crystal, symmetry, functional, result
K2NaBP2, C2/m, r2SCAN+rVV10 shifted to the HSE06 gap, static refractive index n(0) 2.18; high-frequency relative permittivity 4.74; real part of the complex refractive index at 589 nm 2.41; long-wavelength refractive-index anisotropy 0.423; double refraction for 589 nm light 0.642; lowest photon energy with direct absorption coefficient α_dir ≥ 1 μm⁻¹ 2.90 eV
CaSn2P2, "P6_3/mmc, No. 194", r2SCAN+rVV10 shifted to the HSE06 gap, static refractive index n(0) 3.12; high-frequency relative permittivity 9.76; real part of the complex refractive index at 589 nm 3.82; long-wavelength refractive-index anisotropy 0.266; double refraction for 589 nm light 0.365; lowest photon energy with direct absorption coefficient α_dir ≥ 1 μm⁻¹ 1.86 eV
C10H24ClGaN2O2, "P-1, No. 2", r2SCAN+rVV10 shifted to the HSE06 gap, static refractive index n(0) 1.59; high-frequency relative permittivity 2.53; real part of the complex refractive index at 589 nm 1.60; long-wavelength refractive-index anisotropy 0.030; double refraction for 589 nm light 0.033; reciprocal dispersive power 62
Cs3Rb2ReO6, "C2/m, No. 12", r2SCAN shifted to the HSE06 gap, static refractive index n(0) 1.97; high-frequency relative permittivity 3.89; real part of the complex refractive index at 589 nm 2.05; long-wavelength refractive-index anisotropy 0.050; double refraction for 589 nm light 0.063; reciprocal dispersive power 16
SrCa2S3, "P-3m1, No. 164", r2SCAN shifted to the HSE06 gap, static refractive index n(0) 2.10; high-frequency relative permittivity 4.42; real part of the complex refractive index at 589 nm 2.18; long-wavelength refractive-index anisotropy 0.001; double refraction for 589 nm light 0.002; reciprocal dispersive power 20
C15H21NO2, "P-1, No. 2", r2SCAN+rVV10 shifted to the HSE06 gap, static refractive index n(0) 1.68; high-frequency relative permittivity 2.84; real part of the complex refractive index at 589 nm 1.71; long-wavelength refractive-index anisotropy 0.180; double refraction for 589 nm light 0.200; reciprocal dispersive power 38
Gd4Hf3O12, P-1, r2SCAN shifted to the HSE06 gap, static refractive index n(0) 2.00; high-frequency relative permittivity 3.99; real part of the complex refractive index at 589 nm 2.03; long-wavelength refractive-index anisotropy 0.034; double refraction for 589 nm light 0.037; reciprocal dispersive power 47
hexagonal samarium(III) oxide, "P-3m1, No. 164", r2SCAN shifted to the HSE06 gap, static refractive index n(0) 2.01; high-frequency relative permittivity 4.04; real part of the complex refractive index at 589 nm 2.05; long-wavelength refractive-index anisotropy 0.035; double refraction for 589 nm light 0.035; reciprocal dispersive power 42
PbSnS2, "Pmc2_1, No. 26", r2SCAN+rVV10 shifted to the HSE06 gap, static refractive index n(0) 3.41; high-frequency relative permittivity 11.6; real part of the complex refractive index at 589 nm 4.30; long-wavelength refractive-index anisotropy 0.212; double refraction for 589 nm light 0.350; lowest photon energy with direct absorption coefficient α_dir ≥ 1 μm⁻¹ 1.67 eV
Cd2BeO3, "Cmc2_1, No. 36", r2SCAN shifted to the HSE06 gap, static refractive index n(0) 2.03; high-frequency relative permittivity 4.13; real part of the complex refractive index at 589 nm 2.16; long-wavelength refractive-index anisotropy 0.011; double refraction for 589 nm light 0.023; lowest photon energy with direct absorption coefficient α_dir ≥ 1 μm⁻¹ 2.44 eV
Na3CrPu2Se6, "C2/m, No. 12", r2SCAN shifted to the HSE06 gap, static refractive index n(0) 2.62; high-frequency relative permittivity 6.85; real part of the complex refractive index at 589 nm 2.59; long-wavelength refractive-index anisotropy 0.430; double refraction for 589 nm light 1.014; lowest photon energy with direct absorption coefficient α_dir ≥ 1 μm⁻¹ 1.47 eV
Tl2YUS4, "P2/m, No. 10", r2SCAN+rVV10 shifted to the HSE06 gap, static refractive index n(0) 3.07; high-frequency relative permittivity 9.41; real part of the complex refractive index at 589 nm 2.14; long-wavelength refractive-index anisotropy 0.737; double refraction for 589 nm light 0.915; lowest photon energy with direct absorption coefficient α_dir ≥ 1 μm⁻¹ 0.99 eV